Simulation summary

r²SCAN with semicore states gives the 8 Ga atoms in amorphous phase of In-Ga-Zn-O with 5:1:3 cation stoichiometry (quenched sample no. 6, free of defects) (remark: such values missed their lab check; a learned potential made the glass) a mean size of the quadrupole coupling C_Q of ⁷¹Ga (over all) of 19.2 MHz, a mean size of the quadrupole coupling C_Q of ⁷¹Ga (over the 4 bonded to 4 O) of 18.8 MHz and a mean size of the quadrupole coupling C_Q of ⁷¹Ga (over the 3 bonded to 5 O) of 19.1 MHz. LAK on r²SCAN geometries predicts that the 48 Ga atoms in amorphous phase of In-Ga-Zn-O with 1:4:1 cation stoichiometry (quenched sample no. 7, free of defects) (remark: such values missed their lab check; a learned potential made the glass) has a mean size of the quadrupole coupling C_Q of ⁷¹Ga (over all) of 17.4 MHz, a mean size of the quadrupole coupling C_Q of ⁷¹Ga (over the 27 bonded to 4 O) of 18.3 MHz, a mean size of the quadrupole coupling C_Q of ⁷¹Ga (over the 18 bonded to 5 O) of 16.8 MHz and a mean size of the quadrupole coupling C_Q of ⁷¹Ga (over the 3 bonded to 6 O) of 13.2 MHz.